rSCAN run on ReMo₃S₈ (space group Imm2) finished: DOS within ~0.4 eV of EF = 0.228 states/eV per atom
DFT-PBE run on filled skutterudite Fe₄LaP₁₂, uniaxial ε_[111] = -2.4%, ε⊥ = 0 finished: DOS within ~0.4 eV of EF = 0.299 states/eV per atom, applied uniaxial stress (σ > 0 for tension) = -7.848 GPa
rev-vdW-DF2 run on SnGeTe4 (space group Cmc21), -0.75% biaxial strain in the (010) plane finished: DOS within ~0.4 eV of EF = 0.442 states/eV per atom
DFT-r2SCAN run on Nb₃SnPb₂O₉ (space group P3̄m1), biaxially strained by +0.8% in the (0001) plane finished: DOS within ~0.4 eV of EF = 0.354 states/eV per atom, elastic strain energy = 0.415 meV/atom, avg. in-plane stress (+ = tension) = 0.853 GPa
optB88-vdW run on VMo₃S₇Se (space group Cm), under 6 GPa (remark: doubtful) finished: DOS within ~0.4 eV of EF = 0.249 states/eV per atom
DFT-r2SCAN run on Sn₂SiGe₃ (space group Cm), uniaxial strain ∥ [010]: +0.5% finished: DOS within ~0.4 eV of EF = 0.079 states/eV per atom, elastic strain energy = 0.177 meV/atom, applied uniaxial stress (σ > 0 for tension) = 0.527 GPa
PBE+SOC run on ordered LaPd₂Ga₁.₅Al₁.₅ (space group P6/mmm) finished: DOS within ~0.4 eV of EF = 0.438 states/eV per atom
DFT-r2SCAN run on Ag3In5Sn3Sb (space group Amm2) finished: DOS within ~0.4 eV of EF = 0.402 states/eV per atom
PBE+D3(BJ) run on AlB₆P₇ (space group Fmm2) finished: DOS within ~0.4 eV of EF = 0.074 states/eV per atom
DFT-PBE run on MnPdO₂ (space group P4/mmm) finished: DOS within ~0.4 eV of EF = 0.438 states/eV per atom, largest local spin magnetic moment μ_spin = 4.338 Bohr magnetons
GFN1-xTB (tight binding) run on ordered Sn₀.₅Si₀.₅Ge₄C (space group Cm), biaxially strained by -0.8% in the (010) plane finished: DOS within ~0.4 eV of EF = 0.348 states/eV per atom, elastic strain energy = 0.951 meV/atom, avg. in-plane stress (+ = tension) = -1.052 GPa
SCAN run on Ga₆Ir₆Mg (space group P6/mmm) finished: DOS within ~0.4 eV of EF = 0.618 states/eV per atom
SCAN run on HfTaN2 (space group C2) finished: DOS within ~0.4 eV of EF = 0.289 states/eV per atom
DFT (LDA) run on Pd8Ge3Si (space group Pmm2) finished: DOS within ~0.4 eV of EF = 0.459 states/eV per atom
DFT (LDA) run on Y2In3GaAs6 (space group Pmm2), at 4 GPa finished: DOS within ~0.4 eV of EF = 0.353 states/eV per atom
DFT-r2SCAN run on Cu₄AgAs₃S₄ (space group Pm), under 2 GPa finished: DOS within ~0.4 eV of EF = 0.298 states/eV per atom